Within r2SCAN+rVV10, one H2O molecule in amorphous As2Se3 (at one cell's lowest site, centred 2.62 Å from the nearest atom of the undisturbed glass, closest contact H to Se 2.44 Å, at rest) (remark: a learned potential made the glass) is found to have a 7th highest harmonic normal-mode frequency of the gas species with the glass network fixed of 190 cm^-1, a 8th highest harmonic normal-mode frequency of the gas species with the glass network fixed of 120 cm^-1 and a 9th highest harmonic normal-mode frequency of the gas species with the glass network fixed of 50 cm^-1.